Simulation summary

DFT (r2SCAN) run on rhombohedral V16CoSi7O56 (space group R-3) finished: V/N = 13.5 Å^3/atom
r2SCAN+U run on monoclinic W7SnSi16O48 (space group C2) finished: V/N = 12.3 Å^3/atom